We ran DFT-PBE on the (010) surface of NiSb2 in Pnnm (12.8 Å film) and found that its D(E) averaged from about 0.2 eV below to about 0.2 eV above E$_F$ is 0.552 states/eV per atom.
When W$_3$Ge$_2$Si$_4$ in Fmm2, no. 42 is calculated with DFT-PBEsol, the D(E) averaged from about 0.2 eV below to about 0.2 eV above E$_F$ is 0.124 states/eV per atom.